Computed values

| Crystal | Symmetry | Case | Theory | Remark | Result |
|---|---|---|---|---|---|
| α-cristobalite SiO<sub>2</sub>(101) slab bearing 4.9 single silanols (≡Si-OH) per square nanometer of surface | - | band of the rock of CH3 bonded to Si (the highest in wavenumber of 3 such; 3 modes per cell) at the reacting site before the step O-SiMe3* + AlMe3 → O-AlMe2* + SiMe4 (earlier: SiMe3(NMe2) binds at O-H and loses NMe2 as HNMe2), lateral cell size 1.6 nm² | r²SCAN+rVV10 | such values missed their lab check in r2SCAN+rVV10 | intensity-weighted ⟨ν̃_harm⟩ 856 cm^-1; harmonic vibrational frequency upon H-to-D isotopic substitution 753 cm^-1 |
| otherwise H-covered Si0.5Ge0.5(001)-2×1 | - | band of the symmetric Ge-H stretch of GeH3 bonded to Si (2 modes per cell) at the reacting site after the step Ge2H6(g) → GeH3* + GeH3* (at the two atoms of one dimer (bare Si and bare Si)), 2.5 nm² cell | GGA-PBEsol | the product may have lower forms | intensity-weighted ⟨ν̃_harm⟩ 2056 cm^-1 |
| β-Si3N4(10-10) with 4.5 NH2 and 4.5 NH per nm² | - | loss peak (mostly the symmetric N-H stretch of hydrogen-bonded NH2 bonded to Si) in the infrared difference spectrum (after less before, reacting groups only, field normal to the surface, 20 cm-1 line width) of the step N-H* + SiMe3(NMe2) → N-SiMe3* + HNMe2, 1.3 nm² cell | r²SCAN+rVV10 | such values missed their lab check in r2SCAN+rVV10; the product may have lower forms | wave number (harmonic) 3420 cm^-1 |
| Ge(100)-(2×1), with one H on each dimer atom | - | band of the antisymmetric Hf-N stretch of N bonded to two C and Hf (mixed with the N-C stretch of CH2 bonded to C and N; one mode per cell) at the reacting site after the step Ge-H* + Hf(NEtMe)4 → Ge-Hf(NEtMe)3* + HNEtMe, 1.3 nm² cell | GGA-PBEsol | the product may have lower forms | wave number (harmonic) 503 cm^-1 |
| clean α-Al<sub>2</sub>O<sub>3</sub>(0001) surface | - | band of the antisymmetric deformation of CH3 bonded to Si (the higher in wavenumber of 2 such; one mode per cell) at the reacting site after the step SiMe3Cl → SiMe3* + Cl*, lateral cell size 1.4 nm² | r²SCAN+rVV10 | such values missed their lab check in r2SCAN+rVV10; other bonds also changed, which the equation doesn't show; the product may have lower forms | wave number (harmonic) 1501 cm^-1; harmonic vibrational frequency upon H-to-D isotopic substitution 1080 cm^-1 |
| bare monoclinic HfO2(-111) | - | band of the torsion of CH3 bonded to N (the 3rd highest in wavenumber of 3 such; one mode per cell) at the reacting site after the step SiMe2(NMe2)2 → SiMe2(NMe2)* + NMe2*, 1.3 nm² cell | r²SCAN+rVV10 | such values missed their lab check in r2SCAN+rVV10; the product may have lower forms; less sure, as it couples to atoms that were held | wave number (harmonic) 303 cm^-1 |
| otherwise H-covered Si(001)-2×1 whose top layer is Ge | - | band of the antisymmetric Si-H stretch of SiH2 bonded to two Ge (one mode per cell) at the reacting site before the step SiH2* → Si* + H2(g) (bridging the two atoms of one dimer (Ge and Ge)), lateral cell size 2.4 nm² | r²SCAN+rVV10 | - | wave number (harmonic) 2226 cm^-1; anharmonic wavenumber estimated from a Morse potential 2146 cm^-1; harmonic vibrational frequency upon H-to-D isotopic substitution 1611 cm^-1 |
| 3C-SiC | - | P–C defect pair (PSi–CSi), 3C polytype, charge +1, Cs symmetry, local vibrational mode: the 2nd highest of 6, mostly of atoms other than the defect's C and P, in a phonon gap | PBEsol at r²SCAN's lattice | its lab check passed, but had no case like this | wave number within the harmonic approximation 715 cm^-1 |
| cubic Y2O3 | Ia-3 | F on O's site next to Si on Y's site, charge +2, C1 symmetry, local vibrational mode: the 3rd highest of 4, mainly a stretch of O-Si | PBEsol at r²SCAN's lattice | its lab check passed, but had no case like this | wave number within the harmonic approximation 726 cm^-1 |
| ruthenium(0001) carrying a quarter monolayer of oxygen in hcp hollows, (2×2) | - | gain peak (mostly the antisymmetric deformation of CH3 bonded to N; the highest in wavenumber of 3 such) in the infrared difference spectrum (after less before, reacting groups only, field normal to the surface, 20 cm-1 line width) of the step Hf(NMe2)4 → Hf(NMe2)3* + NMe2*, lateral cell size 1.0 nm² | r²SCAN+rVV10 | such values missed their lab check in r2SCAN+rVV10; the product may have lower forms | wave number (harmonic) 1493 cm^-1 |
| hexagonal GaN | - | O–B defect pair (ON–BGa), charge +1, Cs symmetry, local vibrational mode: the highest of 10 | r²SCAN | - | wave number within the harmonic approximation 929 cm^-1; harmonic LVM frequency for ¹⁰B instead of ¹¹B at the defect B site 960 cm^-1 |
| pristine Rh(111) | - | band of the skeletal bend at B bonded to two F and two Rh (mixed with the antisymmetric Rh-B stretch of B bonded to two F and two Rh; the lower in wavenumber of 2 such; one mode per cell) at the reacting site before the step F* + BF2* → BF3 (earlier: BF3 dissociates at its bond to F), lateral cell size 1.0 nm² | rev-vdW-DF2 | such values missed their lab check in r2SCAN+rVV10 | wave number (harmonic) 315 cm^-1 |
| B3 AlAs | - | H–C defect pair (H<sub>i</sub>–C<sub>As</sub>), charge 0, C3v symmetry, local vibrational mode: the 4th highest of 9 | r²SCAN | - | wave number within the harmonic approximation 488 cm^-1; ω<sub>harm</sub> (defect H → D) 479 cm^-1; harmonic wavenumber ν̃ with the defect's carbon-12 atom replaced by carbon-13 478 cm^-1 |
| a-InGaZnO<sub>4</sub> (6.9 OH/nm²) | - | band of the bend of OH bonded to Al and In (the higher in wavenumber of 2 such; one mode per cell) at the reacting site before the step O-H* + O-AlCl2* → (O)2AlCl* + HCl (earlier: AlCl3 monomer binds at O-H and loses Cl as HCl), lateral cell size 1.2 nm² | r²SCAN+rVV10 | such values missed their lab check in r2SCAN+rVV10; one small patch, and a learned potential made the glass; other bonds also changed, which the equation doesn't show | wave number (harmonic) 1212 cm^-1; harmonic vibrational frequency upon H-to-D isotopic substitution 879 cm^-1 |
| 2H-WS<sub>2</sub> | P6<sub>3</sub>/mmc, no. 194 | H–Mo defect pair (H<sub>i</sub>–Mo<sub>W</sub>), 2H polytype, at the measured lattice, charge 0, Cs symmetry, local vibrational mode: the 3rd highest of 4, a bend or wag of H across its bond to S | GGA-PBEsol | - | wave number within the harmonic approximation 513 cm^-1 |
| pristine Mo(110) | - | band of the rock of CH3 bonded to N (the highest in wavenumber of 4 such; one mode per cell) at the reacting site before the step NMe2* + H* → HNMe2 (earlier: HNMe2 dissociates at a bond to H), lateral cell size 1.1 nm² | r²SCAN+rVV10 | such values missed their lab check in r2SCAN+rVV10 | wave number (harmonic) 1196 cm^-1; harmonic vibrational frequency upon H-to-D isotopic substitution 1062 cm^-1 |
| cubic GaAs | - | O–Ga defect pair (OAs–GaAs), charge +1, C1 symmetry, local vibrational mode: the 2nd highest of 2 | HSE06 at r²SCAN's lattice | the ground state's spin is unsure; the cell may be too small | harmonic mode frequency ω (64-site supercell, Brillouin zone sampled at one point) 406 cm^-1 |
| HfZrO<sub>4</sub> | Pc, no. 7 | Sc–C defect pair (ScHf–CO), polar orthorhombic phase, Hf and Zr in alternate (001) planes, charge +2, at a 3-fold site of O, C1 symmetry, local vibrational mode: the highest of 2, mainly a stretch of O-C | PBEsol at r²SCAN's lattice | its lab check passed, but had no case like this | wave number within the harmonic approximation 1136 cm^-1 |
| wurtzite ZnO | P63mc | N on O's site next to a vacancy of Zn, charge +1, C1 symmetry, local vibrational mode: the highest of 3, mainly a stretch of O-N | PBEsol at r²SCAN's lattice | its lab check passed, but had no case like this; the defect's name may not fit its relaxed structure | wave number within the harmonic approximation 1436 cm^-1 |
| CuAu-I ordered InGaAs2 | P-4m2 | C on As's site next to Te on As's site, In and Ga in alternate (001) planes (the real alloy is mostly random), charge 0, Cs symmetry, local vibrational mode: the 2nd highest of 3, mainly a stretch of Ga-C | HSE06 at r²SCAN's lattice | - | harmonic mode frequency ω (64-site supercell, Brillouin zone sampled at one point) 559 cm^-1 |